First-principles data

Formula & System & Functional & Remark & Surface stress f along the 5.25 Å cell axis (f > 0 for tension) [N/m] & Diagonal component of the surface stress tensor perpendicular to the 5.25 Å lattice vector (tension taken as positive) [N/m] & Absolute off-diagonal component of the surface stress tensor, with one axis along the 5.25 Å cell edge [N/m] \\
\hline
Pca2_1 Hf$_{0.5}$Zr$_{0.5}$O$_2$ (011) slab in vacuum (8 cation layers) & c as the polar axis, Hf layers alternating with Zr layers, 37 Å² surface cell with 1 H⁺ bound to the negative side and 1 OH⁻ to the positive side & r2SCAN+rVV10 & not checked against measurements & -0.12 & 3.66 & 0.04 \\